Computed values

With DFT (LDA), we obtain for Al8As7Sb (R3) an E_form of -0.3 eV/atom.